DFT results

Within rev-vdW-DF2, cadmium substituting for indium (Cd_In) (site 1 of 3) in IrIn6 [P4/mmm] (1 of 24 replaced) is found to have a density of electronic states g(E) within roughly 0.4 eV on either side of the Fermi level of 0.444 states/eV per atom.

Within r2SCAN meta-GGA, a (100)-oriented surface of TiVAl2 [I4/mmm] (9.6 Å slab) is found to have an E_vac − E_F of 4.22 eV.

Ru3Ni [P-6m2] was studied in HSE06 hybrid DFT, where its calculated E_gap equals 0.00 eV.

A (001)-oriented surface of TiCoGa2 [Cmcm] (9.2 Å slab) was studied in TM, where its density of electronic states g(E) within roughly 0.2 eV on either side of the Fermi level equals 0.458 states/eV per atom.